Task: estimate the DFT-r2SCAN result for Mg₂ZrZn₃ (space group P4/mmm, no. 123).
Answer: ρλ along the worst axis 24.8 ×10⁻¹⁶ Ω m²

Task: estimate the DFT-r2SCAN result for Sc₂RhGa₂ (space group C2/m, no. 12).
Answer: ρλ along the worst axis 64.3 ×10⁻¹⁶ Ω m²

Task: estimate the DFT-r2SCAN result for Sr₂Ca₃Au₄ (space group P2₁/c, no. 14).
Answer: ρλ along the worst axis 34.6 ×10⁻¹⁶ Ω m²

Q: What does DFT-r2SCAN give for La₂NiCu₂ (space group C2/m, no. 12)?
A: The ρλ along the worst axis is 29.2 ×10⁻¹⁶ Ω m².

Q: What does DFT-r2SCAN give for VNiPd (space group Pmmn, no. 59)?
A: The ρλ along the worst axis is 36.8 ×10⁻¹⁶ Ω m².

Q: What does DFT-r2SCAN give for Pd₈Ga₂Sn (space group Immm, no. 71)?
A: The ρλ along the worst axis is 14.8 ×10⁻¹⁶ Ω m².

Task: estimate the DFT-r2SCAN result for CaCo₅Si₃ (space group Cmcm, no. 63).
Answer: ρλ along the worst axis 32.5 ×10⁻¹⁶ Ω m² and spin polarization of the current 36 %

Task: estimate the DFT-r2SCAN result for MnCoAl₂ (space group P4/mmm, no. 123).
Answer: ρλ along the worst axis 16.8 ×10⁻¹⁶ Ω m² and spin polarization of the current -13 %

Task: estimate the DFT-r2SCAN result for SrPtSn₂ (space group Immm, no. 71).
Answer: ρλ along the worst axis 57.8 ×10⁻¹⁶ Ω m²

Q: What does DFT-r2SCAN give for Sc2MgCu2 (space group P4/mbm)?
A: The ρλ along the worst axis is 14.3 ×10⁻¹⁶ Ω m².

Task: estimate the DFT-r2SCAN result for Ca₈InAl₂ (space group Immm, no. 71).
Answer: ρλ along the worst axis 70.7 ×10⁻¹⁶ Ω m² and spin polarization of the current 7 %

Q: What does DFT-r2SCAN give for Mg₁₅Hf (space group P6̄m2, no. 187)?
A: The ρλ along the worst axis is 32.7 ×10⁻¹⁶ Ω m².

Q: What does r2SCAN+U+rVV10 give for Rb₃CrCl₇ (space group P4/mbm, no. 127)?
A: The ρλ along the worst axis is 109 ×10⁻¹⁶ Ω m² and the spin polarization of the current is 99 %.

Task: estimate the DFT-r2SCAN result for Ca₂TiIr₃Ge₄ (space group P4̄m2, no. 115).
Answer: ρλ along the worst axis 44.5 ×10⁻¹⁶ Ω m²

Q: What does r2SCAN+rVV10 give for Ag5Te6 (space group C2/m)?
A: The ρλ along the worst axis is 18.4 ×10⁻¹⁶ Ω m².

Q: What does DFT-r2SCAN give for La₂IrGa₂ (space group C2/m, no. 12)?
A: The ρλ along the worst axis is 37.3 ×10⁻¹⁶ Ω m².

Task: estimate the DFT-r2SCAN result for MnFeCo₆ (space group Amm2, no. 38).
Answer: ρλ along the worst axis 9.33 ×10⁻¹⁶ Ω m² and spin polarization of the current 62 %

Task: estimate the DFT-r2SCAN result for SrRh₆Bi₄ (space group P6̄m2, no. 187).
Answer: ρλ along the worst axis 24.4 ×10⁻¹⁶ Ω m²

Q: What does DFT-r2SCAN give for Sc₂HfTiAs₄ (space group P2/m, no. 10)?
A: The ρλ along the worst axis is 70.6 ×10⁻¹⁶ Ω m².

Task: estimate the DFT-r2SCAN result for NbIr₆Al₅ (space group Immm, no. 71).
Answer: ρλ along the worst axis 68.4 ×10⁻¹⁶ Ω m²

Task: estimate the DFT-r2SCAN result for Hf₅Co₄Pd (space group P4/mmm, no. 123).
Answer: ρλ along the worst axis 101 ×10⁻¹⁶ Ω m²

Task: estimate the DFT-r2SCAN result for Sc₆Sb₂TeSe₃ (space group C2/m, no. 12).
Answer: ρλ along the worst axis 30.3 ×10⁻¹⁶ Ω m²

Q: What does DFT-r2SCAN give for Y2Sc3Pd2 (space group C2/m)?
A: The ρλ along the worst axis is 49.8 ×10⁻¹⁶ Ω m² and the spin polarization of the current is 5 %.

Q: What does DFT-r2SCAN give for Ti₆Mn₅Ir (space group Immm, no. 71)?
A: The ρλ along the worst axis is 13.0 ×10⁻¹⁶ Ω m² and the spin polarization of the current is -22 %.